DFT results

Task: estimate the r2SCAN result for Cu₄Pt₃Ti₂ [C2/m].
Answer: resistivity–mean free path product along the worst axis 28.5 ×10⁻¹⁶ Ω m²

Task: estimate the r2SCAN result for Ga₂La₄N [C2/m].
Answer: resistivity–mean free path product along the worst axis 52.2 ×10⁻¹⁶ Ω m²

Task: estimate the r2SCAN result for Ba2IrAuC [P4/mmm].
Answer: resistivity–mean free path product along the worst axis 36.3 ×10⁻¹⁶ Ω m²

Q: What does r2SCAN give for C₂GeS₃Sc₆ [C2/m]?
A: The resistivity–mean free path product along the worst axis is 75.4 ×10⁻¹⁶ Ω m².

Task: estimate the r2SCAN result for Au₂LiMgSr [I4̄m2].
Answer: resistivity–mean free path product along the worst axis 17.9 ×10⁻¹⁶ Ω m²

Task: estimate the r2SCAN result for C₃Ta₂Ti₂ [C2/m].
Answer: resistivity–mean free path product along the worst axis 29.6 ×10⁻¹⁶ Ω m²

Q: What does r2SCAN give for C₃Si₃V₄Y₂ [C2/c]?
A: The resistivity–mean free path product along the worst axis is 37.4 ×10⁻¹⁶ Ω m² and the charge-current spin polarization Pj is -6 %.

Task: estimate the r2SCAN+rVV10 result for As₃Bi₄Te [Pm].
Answer: resistivity–mean free path product along the worst axis 26.5 ×10⁻¹⁶ Ω m²

Task: estimate the r2SCAN result for Ta2MnFeIr2Zn2 [P-4m2].
Answer: resistivity–mean free path product along the worst axis 33.0 ×10⁻¹⁶ Ω m² and charge-current spin polarization Pj 20 %

Task: estimate the r2SCAN result for Ti6Co5Ir [Immm].
Answer: resistivity–mean free path product along the worst axis 15.9 ×10⁻¹⁶ Ω m² and charge-current spin polarization Pj 30 %

Q: What does r2SCAN give for RuV₂Zr₂ [I4/mmm]?
A: The resistivity–mean free path product along the worst axis is 33.1 ×10⁻¹⁶ Ω m².

Q: What does r2SCAN give for ScHf4N5 [R-3m]?
A: The resistivity–mean free path product along the worst axis is 11.3 ×10⁻¹⁶ Ω m².

Q: What does r2SCAN give for La₃MgZn [Cmcm]?
A: The resistivity–mean free path product along the worst axis is 162 ×10⁻¹⁶ Ω m².

Task: estimate the r2SCAN result for AlOTi₂ [P6₃/mmc].
Answer: resistivity–mean free path product along the worst axis 34.3 ×10⁻¹⁶ Ω m²

Q: What does r2SCAN give for NbPt₁₂Ti₃ [P4/mmm]?
A: The resistivity–mean free path product along the worst axis is 38.3 ×10⁻¹⁶ Ω m².

Task: estimate the r2SCAN result for Y4CNSe2 [P2/m].
Answer: resistivity–mean free path product along the worst axis 33.3 ×10⁻¹⁶ Ω m²

Task: estimate the r2SCAN result for AlGe [Cm].
Answer: resistivity–mean free path product along the worst axis 193 ×10⁻¹⁶ Ω m²

Q: What does r2SCAN give for Ga₃IrRh₂ [P4/mmm]?
A: The resistivity–mean free path product along the worst axis is 19.1 ×10⁻¹⁶ Ω m².

Task: estimate the r2SCAN result for Ge₂Ta₃ [P4/mbm].
Answer: resistivity–mean free path product along the worst axis 20.8 ×10⁻¹⁶ Ω m²

Task: estimate the r2SCAN result for MgMoZr [P4/nmm].
Answer: resistivity–mean free path product along the worst axis 37.8 ×10⁻¹⁶ Ω m²

Q: What does r2SCAN+U+rVV10 give for AgI₄Mn [I4̄]?
A: The resistivity–mean free path product along the worst axis is 45.7 ×10⁻¹⁶ Ω m² and the charge-current spin polarization Pj is 100 %.

Q: What does r2SCAN give for Mn₃Rh₅ [Amm2]?
A: The resistivity–mean free path product along the worst axis is 13.6 ×10⁻¹⁶ Ω m² and the charge-current spin polarization Pj is -7 %.

Task: estimate the r2SCAN result for B₄Ca₂CoIr₂Rh₂ [Fmmm].
Answer: resistivity–mean free path product along the worst axis 33.5 ×10⁻¹⁶ Ω m²

Q: What does r2SCAN give for SrTiNbIr2 [I-4m2]?
A: The resistivity–mean free path product along the worst axis is 22.2 ×10⁻¹⁶ Ω m².